Simulation summary

GFN1-xTB (tight binding) predicts that WMoS2Se2 (space group No. 8) (+2.4% uniaxial strain along [001]) has a harmonic mean of the directional hole effective masses of 0.862 m0, a strain energy of 4.773 meV per atom and a σ_uniaxial (tensile > 0) of 3.440 GPa.
r²SCAN gives AsAlO3 (space group No. 160) (at 4.5 GPa) a harmonic mean of the directional hole effective masses of 1.401 m0.
GGA-PBE predicts that GaAlO3 (space group No. 161) (+1.6% biaxial strain in the (0001) plane, other dimensions held) has a harmonic mean of the directional hole effective masses of 1.657 m0, a strain energy of 7.583 meV per atom and a mean in-plane stress (negative in compression) of 8.275 GPa.
GGA-PBE predicts that Cs3MgCl5 (space group No. 140) (remark: doubtful) has a harmonic mean of the directional hole effective masses of 3.136 m0.
PBE+D3(BJ) predicts that InGa7Se8 (space group No. 156) (+1.2% shear strain between [1-100] and [0001]) has a harmonic mean of the directional hole effective masses of 0.192 m0, a strain energy of 0.135 meV per atom and a shearing stress of 0.131 GPa.
GGA-PBEsol predicts that KLaZr2O6 (space group I-42m) has a harmonic mean of the directional hole effective masses of 1.293 m0.
GGA-PBE gives Zr2N2O (space group No. 139) (remark: doubtful) a harmonic mean of the directional hole effective masses of 0.626 m0.
GGA-PBEsol predicts that LiCu3O2 (space group R-3m) has a harmonic mean of the directional hole effective masses of 0.497 m0, a Hill shear modulus of 8.63 GPa, a VRH-averaged elastic modulus E of 25.13 GPa, a c11 of 110.3 GPa and a c12 of 98.31 GPa.
GGA-PBE predicts that GeSc2Se2Te2 (space group No. 119) (-1.2% biaxial strain in the (001) plane) has a harmonic mean of the directional hole effective masses of 0.231 m0, a strain energy of 3.454 meV per atom and a mean in-plane stress (negative in compression) of -1.741 GPa.
LDA predicts that HfZrO4 (space group No. 7) (+1% uniaxial strain along [001]) has a harmonic mean of the directional hole effective masses of 1.843 m0.
GGA-PBEsol predicts that CsCdF2I (space group Pmmm) has a harmonic mean of the directional hole effective masses of 0.704 m0.
GGA-PBE predicts that CdZn3S4 (space group No. 156) (-2.4% uniaxial strain along [1-100]) has a harmonic mean of the directional hole effective masses of 0.497 m0.